With r2SCAN, we obtain for Te6O11Br2 in Cmcm, orthorhombic (+3% shear strain between [001] and [010]) a mean nearest-neighbour distance of 2.031 Å, a shortest O nearest-neighbour distance of 1.899 Å and a maximum distance from O to its first-shell neighbors of 2.055 Å.

Calculations on Pb2BiTaO6 in P4/mmm (on the lattice of Ba2BiTaO6) with PBE yield a mean nearest-neighbour distance of 2.261 Å and an average of the 12 shortest interatomic distances from the Pb site of 3.071 Å.

Calculations on TaTi4C5 in R-3m (+3% uniaxial strain along [0001], other dimensions held) with r2SCAN yield a mean nearest-neighbour distance of 2.196 Å, a shortest Ti nearest-neighbour distance of 2.180 Å and a maximum distance from Ti to its first-shell neighbors of 2.222 Å.

Calculations on aluminum oxide (Al2O3) in R-3, rhombohedral (+4.5% shear strain between [1-100] and [0001]) with PBEsol yield a mean nearest-neighbour distance of 1.854 Å, a shortest O nearest-neighbour distance of 1.840 Å and a maximum distance from O to its first-shell neighbors of 2.039 Å.

With rVV10, we obtain for GeSn3O4 in P4mm, tetragonal (on the lattice of CdSn3O4) a mean nearest-neighbour distance of 2.251 Å and an average of the 4 shortest interatomic distances from the Ge site of 2.191 Å.

With PBEsol, we obtain for SnGeSiN4 in Cm, monoclinic (+1% biaxial strain in the (001) plane, other dimensions held) a mean nearest-neighbour distance of 1.915 Å, a shortest N nearest-neighbour distance of 1.782 Å and a maximum distance from N to its first-shell neighbors of 2.148 Å.

Calculations on ideal β-cristobalite GeO2 in Fd-3m (on the lattice of TiO2) with PBEsol yield a mean nearest-neighbour distance of 1.807 Å and an average of the 4 shortest interatomic distances from the Ge site of 1.807 Å.

With PBEsol, we obtain for rubidium tantalum niobium oxide (Rb2TaNbO6) in Pm, monoclinic (on the lattice of K2TaNbO6) a mean nearest-neighbour distance of 2.113 Å and an average of the 12 shortest interatomic distances from the Rb site of 2.824 Å.

With PBEsol, we obtain for the Sr-Eu compound SrEu in Cmmm, orthorhombic (+1.5% shear strain between [010] and [001]) a mean nearest-neighbour distance of 3.876 Å, a shortest Sr nearest-neighbour distance of 3.876 Å and a maximum distance from Sr to its first-shell neighbors of 3.883 Å.

With rev-vdW-DF2, we obtain for ScBN2 in Cm, monoclinic (on the lattice of AlBN2) a mean nearest-neighbour distance of 1.659 Å and an average distance from the Sc site to the atoms in its nearest-neighbour shell of 2.148 Å.

With PBEsol, we obtain for a 2D form of InSbS3 a mean nearest-neighbour distance of 2.628 Å, a geometric thickness (center to center of the outermost atoms) of 6.144 Å, a unit cell dimension a of 3.844 Å and an average of the 6 shortest interatomic distances from the In site of 2.668 Å.

With PBE+D3(BJ), we obtain for NiPS3 in C2/m (+6.75% shear strain between [100] and [010]) a mean nearest-neighbour distance of 2.103 Å, a shortest S nearest-neighbour distance of 2.025 Å and a maximum distance from S to its first-shell neighbors of 2.049 Å.